Simulation summary

We ran r2SCAN on Ba₂Ni₂Au (space group Immm) and found that its ε_2^inter(3 eV) is 9.6 and its ε_2^inter(5 eV) is 5.8.
When Ca₇Al₃N₂ (space group Cmmm) is calculated with r2SCAN, the ε_2^inter(3 eV) is 13 and the ε_2^inter(5 eV) is 3.9.